Calculated properties

| Compound | System | Theory | Remark | Result |
|---|---|---|---|---|
| amorphous Si3N4 with 4.3 NH2 and 4.3 NH per nm² | reaction N-H* + Ru(EtCp)2 → N-Ru(EtCp)* + EtCpH (Ru(EtCp)2 = bis(ethylcyclopentadienyl)ruthenium) at a full inhibitor layer of (3-aminopropyl)triethoxysilane (bound by APTES → SiC9H22NO3* + H*; 1.7 per nm²), 1.16 nm² cell, gas at 10 Pa | transition-state theory on optB88-vdW//r2SCAN+rVV10 | not checked against measurements; an unconfirmed saddle; its edge-sharing tetrahedra may be unusually reactive; one patch of a glass that a learned potential made; the reference layer relaxed to a lower form; the separated products may be too high; the slab has a lower form; with estimated vibrations | log₁₀ of the net reaction rate per surface site (s⁻¹) at 150 °C, side reactions ignored -19.6; log₁₀ of the net reaction rate per surface site (s⁻¹) at 250 °C, side reactions ignored -16.1; log₁₀ of the net reaction rate per surface site (s⁻¹) at 350 °C, side reactions ignored -13.7 |
| model Ru native oxide: disordered RuO₂ overlayer on Ru(0001), 3.8 OH per nm² | reaction [C5H7O2]* + Ru(EtCp)2 → EtCp* + [C5H7O2]Ru(EtCp)* (Ru(EtCp)2 = bis(ethylcyclopentadienyl)ruthenium) at a full inhibitor layer of acetylacetone (enol) (bound by Hacac + OH* → C5H7O2* + H2O; 2.5 per nm²), less one molecule per cell,, 10 Pa gas pressure, 1.57 nm² cell | transition-state theory on rev-vdW-DF2//r2SCAN+rVV10 | not checked against measurements; from a constrained structure, not a true saddle; its electronic state is in doubt; one patch of a glass that a learned potential made; with estimated vibrations | log10 k_fwd (k_fwd in s⁻¹, adsorbed reactant) at 250 °C -22.1 |
| clean molybdenum (110) surface | MoF6 adsorbed on a full inhibitor layer of ethanol (bound by EtOH → C2H5O* + ½ H2; 5.9 per nm²), in-plane cell area 1.54 nm² | optB88-vdW//r2SCAN+rVV10 | not checked against measurements; the adsorbed precursor is ionized, so this holds only at about one per cell | ΔE_ads for the molecularly adsorbed state (negative = stable) -2.25 eV |
| clean ruthenium (0001) surface | RuO4 adsorbed on a full inhibitor layer of benzenethiol (bound by PhSH → C6H5S* + ½ H2; 1.9 per nm²), in-plane cell area 1.57 nm² | transition-state theory on r2SCAN+rVV10 | not checked against measurements; with estimated vibrations | Arrhenius desorption activation energy of the intact molecule at 250 °C 2.05 eV; log10 of the attempt frequency for molecular desorption in s⁻¹ at 250 °C 17.7; log10(k_des/s⁻¹) for molecular desorption at 150 °C -6.8; log10(k_des/s⁻¹) for molecular desorption at 250 °C -2.1; log10(k_des/s⁻¹) for molecular desorption at 350 °C 1.1 |
| θ-TaN(0001) terminated by a full layer of NH at the next N sites | reaction N-H* + Hf(NMe2)4 → N-Hf(NMe2)3* + HNMe2 (Hf(NMe2)4 = tetrakis(dimethylamido)hafnium), 10 Pa gas pressure, 0.89 nm² cell | transition-state theory on optB88-vdW//r2SCAN+rVV10 | r2SCAN+rVV10 missed its lab check on sticking probabilities; a structure isn't fully relaxed; crowded by its periodic images; its electronic state is in doubt | Arrhenius parameter E_a for the rate constant from the adsorbed state at 250 °C 0.87 eV; log10 k_fwd (k_fwd in s⁻¹, adsorbed reactant) at 250 °C 0.1; log10 of the backward rate constant (s⁻¹) at 250 °C 7.0 |
| hydroxylated rutile SnO₂(110) (4.7 terminal and 4.7 bridging OH per nm²) | reaction O-[C3H9Si]* + Ru(EtCp)2 → O-Ru(EtCp)* + [C3H9Si]EtCp (Ru(EtCp)2 = bis(ethylcyclopentadienyl)ruthenium) at a full inhibitor layer of (dimethylamino)trimethylsilane (bound by SiMe3(NMe2) + H* → SiC3H9* + C2H7N; 2.3 per nm²), less one molecule per cell,, 10 Pa gas pressure, 1.29 nm² cell | transition-state theory on r2SCAN+rVV10 | not checked against measurements; a higher saddle may lie on the way; a product has no bond to the surface, and might desorb; from a constrained structure, not a true saddle; may be too low, as electrons probably enter the slab's coarsely sampled conduction band; other bonds change too; sensitive to the slab's thickness; the true top may be higher; with estimated vibrations | log₁₀ of the net reaction rate per surface site (s⁻¹) at 150 °C, side reactions ignored -51.4; log₁₀ of the net reaction rate per surface site (s⁻¹) at 250 °C, side reactions ignored -40.9; log₁₀ of the net reaction rate per surface site (s⁻¹) at 350 °C, side reactions ignored -33.8 |
| clean copper (100) surface | MoCl5 adsorbed on a full inhibitor layer of (dimethylamino)trimethylsilane (bound by SiMe3(NMe2) → SiC5H14N* + ½ H2; 2.0 per nm²), in-plane cell area 1.01 nm² | r2SCAN+rVV10 | the adsorbed precursor is ionized, so this holds only at about one per cell | shortest Cl–Cu distance between the molecule and the surface (Cl in the molecule, Cu in the surface) 3.10 angstrom; vertical position of the precursor's Mo atom relative to the topmost non-hydrogen atom of the unperturbed layer, positive above 0.4 angstrom; net molecular charge in the adsorbed state (Bader partitioning) -0.88 e |
| a-HfO₂ slab with 6.7 surface OH per nm² | reaction O-H* + Mo(NtBu)2(NMe2)2 → O-Mo(NtBu)(NHtBu)(NMe2)2* (Mo(NtBu)2(NMe2)2 = bis(tert-butylimido)bis(dimethylamido)molybdenum), 10 Pa gas pressure, 2.39 nm² cell | transition-state theory on ωB97M-V//r2SCAN+rVV10 | r2SCAN+rVV10 missed its lab check on sticking probabilities; one patch of a glass that a learned potential made; the product can fall back, so it assumes a further step that takes 1 s; with estimated vibrations | log₁₀ of the net reaction rate per surface site (s⁻¹) at 150 °C, side reactions ignored 3.9; log₁₀ of the net reaction rate per surface site (s⁻¹) at 250 °C, side reactions ignored 0.7; log₁₀ of the net reaction rate per surface site (s⁻¹) at 350 °C, side reactions ignored -2.6; log₁₀ of the net reaction rate per surface site (s⁻¹) at 450 °C, side reactions ignored -5.0 |
| amorphous WO₃ with 4.1 OH/nm² (model of the native oxide on W) | reaction [C4H9O3P]H* + Ru(EtCp)2 → [C4H9O3P]Ru(EtCp)* + EtCpH (Ru(EtCp)2 = bis(ethylcyclopentadienyl)ruthenium) at a full inhibitor layer of butylphosphonic acid (bound by BuPO3H2 + OH* → PC4H10O3* + H2O; 1.4 per nm²), in-plane cell area 1.46 nm² | HSE06-D3(BJ)//r2SCAN+rVV10 | not checked against measurements; an electron may have moved between the precursor and the surface; its electronic state is in doubt; may be too low, as electrons probably enter the slab's coarsely sampled conduction band; one patch of a glass that a learned potential made | transition-state energy relative to the separated reactants 1.97 eV; barrier height measured from the adsorbed state 3.00 eV |
| pristine TiN(100) | reaction 2 CH3SO3* → C2H6SO3* + SO3* at a full inhibitor layer of methanesulfonic acid (bound by MeSO3H → CH3SO3* + ½ H2; 5.6 per nm²), in-plane cell area 1.78 nm² | optB88-vdW//r2SCAN+rVV10 | r2SCAN+rVV10 missed its lab check on layers' densities and losses | activation barrier 2.61 eV |
| α-cristobalite SiO2(101) with 4.9 Cl per nm² | reaction MoOCl4 → MoOCl4(Cl)* (in which the surface's Si-Cl bond parts, with what it took from the surface in brackets), 1.63 nm² cell, gas at 10 Pa | transition-state theory on rev-vdW-DF2//r2SCAN+rVV10 | this method missed its lab check on sticking probabilities | Arrhenius parameter E_a for the rate constant from the adsorbed state at 250 °C 1.31 eV; log10 k_fwd (k_fwd in s⁻¹, adsorbed reactant) at 250 °C -1.3; log10 of the backward rate constant (s⁻¹) at 250 °C 2.0; log10 of the one-way (forward) rate per site in s⁻¹ at 250 °C, with no reverse reaction -11.1 |
| a-InGaZnO₄ slab with 6.9 surface OH per nm² | reaction MoF6 → MoF5* + F* (with one of the surface's O pulled off it and onto the Mo), in-plane cell area 1.16 nm² | HSE06-D3(BJ)//r2SCAN+rVV10 | r2SCAN+rVV10 missed its lab check on barriers; an approximate top, which may be no true saddle; one patch of a glass that a learned potential made; other bonds change too; the saddle covers only part of the step; the saddle may be that of another motion; the slab has a lower form | transition-state energy relative to the separated reactants -2.31 eV |
| amorphous MoO₃ with an OH density of 4.1 nm⁻², as a model of native Mo oxide | reaction [C2H3O2]* + MoCl5 → Cl* + [C2H3O2]MoCl4* at a full inhibitor layer of acetic acid (bound by AcOH + OH* → C2H3O2* + H2O; 4.1 per nm²), less one molecule per cell,, in-plane cell area 1.46 nm² | rev-vdW-DF2//r2SCAN+rVV10 | not checked against measurements; a structure isn't fully relaxed; one patch of a glass that a learned potential made; the reference layer relaxed to a lower form | reaction energy with the products still adsorbed, referenced to the separated reactants -0.66 eV |
| amorphous Al2O3 with 7.2 F per nm² | reaction F* + Hf(MeCp)2Me(OMe) → Me* + Hf(MeCp)2F(OMe) (Hf(MeCp)2Me(OMe) = methoxo(methyl)bis(methylcyclopentadienyl)hafnium), 2.22 nm² cell | ωB97M-V//r2SCAN+rVV10 | not checked against measurements; one patch of a glass that a learned potential made; other bonds change too; the slab has a lower form | overall energy change of reaction from isolated reactants to isolated products -0.02 eV; E_des of the gaseous product 1.29 eV |
| clean tungsten (110) surface | reaction [C4H9S]* + TaCl5 → Cl* + [C4H9S]TaCl4 at a full inhibitor layer of butanethiol (bound by BuSH → C4H9S* + ½ H2; 6.1 per nm²), less one molecule per cell,, 10 Pa gas pressure, 1.48 nm² cell | transition-state theory on r2SCAN+rVV10 | not checked against measurements; from a constrained structure, not a true saddle; other bonds change too; the adsorbed precursor is ionized, so this holds only at about one per cell; the reference layer relaxed to a lower form; the top may be a constrained point on the way into the layer; with estimated vibrations | log₁₀ of the net reaction rate per surface site (s⁻¹) at 250 °C, side reactions ignored -5.5; log₁₀ of the net reaction rate per surface site (s⁻¹) at 400 °C, side reactions ignored -3.1; log₁₀ of the net reaction rate per surface site (s⁻¹) at 550 °C, side reactions ignored -1.5 |
| bare TiC(100) | reaction Ru(tmm)(CO)3 → Ru(tmm)(CO)2* + CO* (Ru(tmm)(CO)3 = tricarbonyl(trimethylenemethane)ruthenium), 1.21 nm² cell | r2SCAN+rVV10 | not checked against measurements | ΔE, separated reactants → adsorbed products, annealed surface -1.46 eV |
| clean cobalt (0001) surface | reaction Ru(EtCp)(dmpd) → C14H19Ru* + H* (by C-H scission; Ru(EtCp)(dmpd) = (2,4-dimethylpentadienyl)(ethylcyclopentadienyl)ruthenium), 10 Pa gas pressure, 0.84 nm² cell | transition-state theory on rev-vdW-DF2//r2SCAN+rVV10 | this method missed its lab check on sticking probabilities; a lower, reacted state exists; crowded by its periodic images; the saddle may be that of another motion | Arrhenius parameter E_a for the rate constant from the adsorbed state at 250 °C 0.54 eV; log10 k_fwd (k_fwd in s⁻¹, adsorbed reactant) at 250 °C 7.6; log10 of the backward rate constant (s⁻¹) at 250 °C -0.4; log10 of the reaction probability at 250 °C -0.9 |
| clean platinum (111) surface | reaction C4H10O3P* → C4H9O3P + H* at a full inhibitor layer of butylphosphonic acid (bound by BuPO3H2 → PC4H10O3* + ½ H2; 4.8 per nm²), in-plane cell area 1.67 nm² | transition-state theory on rev-vdW-DF2//r2SCAN+rVV10 | r2SCAN+rVV10 missed its lab check on layers' densities and losses; the reference surface relaxed to a lower form | Arrhenius activation energy E_a,f of the forward step, T = 250 °C 0.72 eV; log10 of the forward reaction rate constant in s⁻¹, T = 250 °C 6.2; log10 of the backward rate constant (s⁻¹) at 250 °C 10.9 |
| native oxide of Co metal (wurtzite CoO(0001) model, 5.7 bridging OH groups per nm²) | reaction O-H* + Hf(NMe2)4 → O-Hf(NMe2)3* + HNMe2 (Hf(NMe2)4 = tetrakis(dimethylamido)hafnium) at a full inhibitor layer of ethanol (bound by EtOH + OH* → C2H5O* + H2O; 5.7 per nm²), less one molecule per cell,, 10 Pa gas pressure, 1.40 nm² cell | transition-state theory on rev-vdW-DF2//r2SCAN+rVV10 | not checked against measurements; this method nearly closes the oxide's gap; with estimated vibrations | log₁₀ of the net reaction rate per surface site (s⁻¹) at 150 °C, side reactions ignored -20.2; log₁₀ of the net reaction rate per surface site (s⁻¹) at 250 °C, side reactions ignored -17.4; log₁₀ of the net reaction rate per surface site (s⁻¹) at 350 °C, side reactions ignored -15.4 |
| 2×1 reconstruction of Si(100) with one NH₂ and one H coadsorbed on each dimer and NH₂ at the same end of every dimer in a row | reaction Si-H* + Ru(tmm)(CO)3 → Si-Ru(CO)3(tmm·H)* (Ru(tmm)(CO)3 = tricarbonyl(trimethylenemethane)ruthenium), in-plane cell area 1.18 nm² | HSE06-D3(BJ)//r2SCAN+rVV10 | r2SCAN+rVV10 missed its lab check on barriers; from a constrained structure, not a true saddle | barrier height measured from the adsorbed state 1.77 eV; transition-state energy relative to the separated reactants 1.18 eV |
| bare C54-phase TiSi₂(001) | reaction C4H10O3P* + H2 → BuPO3H2 + H* at a full inhibitor layer of butylphosphonic acid (bound by BuPO3H2 → PC4H10O3* + H*; 3.8 per nm²), in-plane cell area 1.57 nm² | RPBE//r2SCAN+rVV10 | r2SCAN+rVV10 missed its lab check on layers' densities and losses; a higher saddle may lie on the way; the slab has a lower form | barrier height measured from the adsorbed state 0.47 eV; transition-state energy relative to the separated reactants 0.63 eV |
| clean rhodium (111) surface | reaction [C6H6N]* + Ru(tmm)(CO)3 → [C6H6N]Ru(tmm)(CO)2* + CO (Ru(tmm)(CO)3 = tricarbonyl(trimethylenemethane)ruthenium) at a full inhibitor layer of aniline (bound by aniline → C6H6N* + ½ H2; 3.0 per nm²), less one molecule per cell,, in-plane cell area 0.99 nm² | optB88-vdW//r2SCAN+rVV10 | not checked against measurements; from a constrained structure, not a true saddle; its electronic state is in doubt; r2SCAN+rVV10's magnetism here may be an artefact | transition-state energy relative to the separated reactants -0.37 eV; barrier height measured from the adsorbed state 0.49 eV |